r2SCAN predicts that InNa3Cs2O4 in Ibam, no. 72 has a magnetization M of 0.00 μB per atom.